Computed values

1. triclinic stannous sulfate (P-1): r²SCAN with spin–orbit coupling spin splitting ΔE$_{VB}$ 0.00 meV, valence-band spin-splitting strength α$_v$ 0.00 eV Å, conduction band spin-splitting energy 0.00 meV, spin-splitting coefficient α for conduction electrons 0.00 eV Å
2. rhombohedral Ga$_2$La$_3$Ni$_7$ (R-3m): r²SCAN electronic density of states at the Fermi level N(E$_F$) 0.46 per eV per atom
3. La2Ag2Ga3 (C2/m): r²SCAN (remark: metallic, and in good metals electrons carry most of the heat) B/G 2.32, v$_l$ 3.74 km/s, transverse speed of sound 1.96 km/s, mean sound speed 2.19 km/s, θ$_D$ 231 K, glass limit of κ$_{lat}$ 0.54 W/(m·K)
4. trigonal CoIr$_2$ (P-3m1): r²SCAN n(Co 3d) per atom summed over filled states 7.6, E$_F$-referenced center of mass of the occupied Co 3d partial DOS -2.71 eV, n(Ir 5d) per atom summed over filled states 7.9, E$_F$-referenced center of mass of the occupied Ir 5d partial DOS -3.78 eV